formula; system; method; remark; ¹⁷O QCC (C_Q) [MHz]; EFG asymmetry parameter η
amorphous InGaZnO4; "O atom (of a hydroxyl; neighbours Zn at 1.97 Å (which has 4 O), Zn at 2.10 Å (5 O), In at 2.18 Å (6 O); H at 0.993 Å; 0.99 Å from the defect) at interstitial H (charge -1; as a hydroxyl; nearest metals Zn at 2.4 Å, Zn at 2.5 Å, Zn at 2.6 Å, In at 2.6 Å and Ga at 2.8 Å)"; LAK on r2SCAN geometries; "such values missed their lab check; a learned potential made the glass; it may ionize in a larger cell; metals trap two of the electrons, and in HSE06 such forms are almost never as stable as charge +1"; -4.71; 0.26